Si0.5Ge0.5(100)-(2×1), with one Cl on each dimer atom, B2H6 adsorbed, 1.22 nm² cell
functional: ωB97M-V//r2SCAN+rVV10
remark: not checked against measurements; one random arrangement of the alloy
adsorption energy for molecular (undissociated) adsorption, negative if favourable: -0.21 eV

Ru (0001), bare, RuO4 adsorbed on a full inhibitor layer of pyridine (bound by pyridine → pyridine*; 2.5 per nm²), in-plane cell area 1.57 nm²
functional: optB88-vdW//r2SCAN+rVV10
remark: not checked against measurements
adsorption energy for molecular (undissociated) adsorption, negative if favourable: -2.38 eV

clean TiN(100) surface, (1-ethyl-1,4-cyclohexadiene)(ethylbenzene)ruthenium adsorbed on a full inhibitor layer of butanal (bound by butanal → C4H7O* + ½ H2; 5.6 per nm²), in-plane cell area 1.78 nm²
functional: optB88-vdW//r2SCAN+rVV10
remark: not checked against measurements; its electronic state is in doubt
adsorption energy for molecular (undissociated) adsorption, negative if favourable: -0.86 eV

non-crystalline HfO₂ with 6.7 surface OH groups per square nanometer, methoxo(methyl)bis(methylcyclopentadienyl)hafnium adsorbed on a full inhibitor layer of bis(dimethylamino)dimethylsilane (bound by SiMe2(NMe2)2 + H* → SiC4H12N* + C2H7N; 1.7 per nm²), in-plane cell area 1.19 nm²
functional: ωB97M-V//r2SCAN+rVV10
remark: not checked against measurements; one patch of a glass that a learned potential made
adsorption energy for molecular (undissociated) adsorption, negative if favourable: -0.86 eV

CH3-terminated a-SiO₂ (a proxy for SiOCH, with Si-CH₃ and OH coverages of 2.8 and 1.4 nm⁻², respectively) holding the species formed in O-H* + MoOCl₄ → O-MoOCl₃* + HCl, H2 adsorbed, in-plane cell area 1.45 nm²
functional: ωB97M-V//r2SCAN+rVV10
remark: not checked against measurements; one patch of a glass that a learned potential made; the reference surface relaxed to a lower form; the slab may have a lower form
adsorption energy for molecular (undissociated) adsorption, negative if favourable: -0.09 eV

hydroxylated monoclinic ZrO2(-111), with 4.5 bridging OH per nm², bis(ethylcyclopentadienyl)ruthenium adsorbed on a full inhibitor layer of butanethiol (bound by BuSH + OH* → C4H9S* + H2O; 3.0 per nm²), less one molecule per cell,, 1.33 nm² cell
functional: rev-vdW-DF2//r2SCAN+rVV10
remark: not checked against measurements; includes a rearrangement of the surface
adsorption energy for molecular (undissociated) adsorption, negative if favourable: -0.96 eV

bare Cu(111), HfCl4 adsorbed on a full inhibitor layer of pivalic acid (bound by tBuCOOH → C5H9O2* + ½ H2; 3.4 per nm²), 1.48 nm² cell
functional: rev-vdW-DF2//r2SCAN+rVV10
remark: not checked against measurements
adsorption energy for molecular (undissociated) adsorption, negative if favourable: -0.30 eV

NH₂/NH-terminated amorphous Si₃N₄ (4.3 NH₂/nm², 4.3 NH/nm²), MoO2Cl2 adsorbed on a full inhibitor layer of phenol (bound by phenol → C6H5O* + H*; 1.7 per nm²), in-plane cell area 1.16 nm²
functional: optB88-vdW//r2SCAN+rVV10
remark: not checked against measurements; one patch of a glass that a learned potential made; the slab has a lower form
adsorption energy for molecular (undissociated) adsorption, negative if favourable: -1.40 eV

amorphous MoO₃, OH coverage 4.1 nm⁻² (native MoOx model), tetrakis(ethylmethylamido)hafnium adsorbed, in-plane cell area 1.46 nm²
functional: optB88-vdW//r2SCAN+rVV10
remark: not checked against measurements; an electron probably moves on adsorption; one patch of a glass that a learned potential made
adsorption energy for molecular (undissociated) adsorption, negative if favourable: -2.35 eV

AlN(0001) surface terminated by NH₂ on three quarters of the top Al and by NH₃ on the remaining quarter, tetrakis(ethylmethylamido)hafnium adsorbed, in-plane cell area 1.00 nm²
functional: HSE06-D3(BJ)//r2SCAN+rVV10
remark: not checked against measurements; crowded by its periodic images; the polar slab has an unscreened field
adsorption energy for molecular (undissociated) adsorption, negative if favourable: -1.04 eV

amorphous WO₃ with an OH density of 4.1 nm⁻², as a model of native W oxide, trimethoxy(propyl)silane adsorbed, in-plane cell area 1.46 nm²
functional: r2SCAN+rVV10
remark: not checked against measurements; one patch of a glass that a learned potential made
adsorption energy for molecular (undissociated) adsorption, negative if favourable: -1.26 eV

W (110), bare, (diisopropylamino)silane adsorbed, in-plane cell area 1.13 nm²
functional: RPBE//r2SCAN+rVV10
remark: not checked against measurements
adsorption energy for molecular (undissociated) adsorption, negative if favourable: -2.05 eV

Pt (111), bare, tricarbonyl(trimethylenemethane)ruthenium adsorbed on a full inhibitor layer of butanethiol (bound by BuSH → C4H9S* + ½ H2; 5.4 per nm²), in-plane cell area 1.67 nm²
functional: optB88-vdW//r2SCAN+rVV10
remark: not checked against measurements
adsorption energy for molecular (undissociated) adsorption, negative if favourable: -0.54 eV

amorphous Al2O3 with 7.2 OH per nm², MoCl5 adsorbed on a full inhibitor layer of methanesulfonic acid (bound by MeSO3H + OH* → CH3SO3* + H2O; 3.6 per nm²), less one molecule per cell,, 1.11 nm² cell
functional: HSE06-D3(BJ)//r2SCAN+rVV10
remark: not checked against measurements; includes a rearrangement of the surface; one patch of a glass that a learned potential made; the adsorbed precursor has a lower state, perhaps behind a barrier; the slab has a lower form
adsorption energy for molecular (undissociated) adsorption, negative if favourable: -1.14 eV

Mo (110), bare, tricarbonyl(2,3-dimethylbutadiene)ruthenium adsorbed, in-plane cell area 1.12 nm²
functional: rev-vdW-DF2//r2SCAN+rVV10
remark: this method missed its lab check on desorption
adsorption energy for molecular (undissociated) adsorption, negative if favourable: -5.07 eV

H-passivated Si(100)-2×1 with each dimer atom bonded to one H, SnCl4 adsorbed, in-plane cell area 1.18 nm²
functional: optB88-vdW//r2SCAN+rVV10
remark: not checked against measurements
adsorption energy for molecular (undissociated) adsorption, negative if favourable: -0.50 eV